[r²SCAN] L12 MnPt3: largest atomic magnetic moment = 4.06 Bohr magnetons, magnetization = 0.89 T, abs((N_↑ − N_↓)/(N_↑ + N_↓)) at EF = 22 %, energy change from FM to the most stable non-FM ordering = 29 meV per magnetic atom; vs lab value: ordered moment = 3.6 μB (Cu3Au type, for Mn, 77 K, neutron diffraction and magnetization), saturation magnetisation = 0.8 T (annealed, atomically ordered)
[r²SCAN+U] SrCrF4 (P4/mmm): largest atomic magnetic moment = 2.98 Bohr magnetons, magnetization = 0.00 T, energy change from FM to the most stable non-FM ordering = -27 meV per magnetic atom
[r²SCAN] Cr2Fe3Ni9P7 (P-6, #174) (remark: the magnetic order is undecided): largest atomic magnetic moment = 3.28 Bohr magnetons, magnetization = 0.42 T, abs((N_↑ − N_↓)/(N_↑ + N_↓)) at EF = 1 %
[r²SCAN] UTa3C2N2 (P-6m2, #187): largest atomic magnetic moment = 1.77 Bohr magnetons, magnetization = 0.00 T, abs((N_↑ − N_↓)/(N_↑ + N_↓)) at EF = 0.0 %, energy change from FM to the most stable non-FM ordering = -43.3 meV per magnetic atom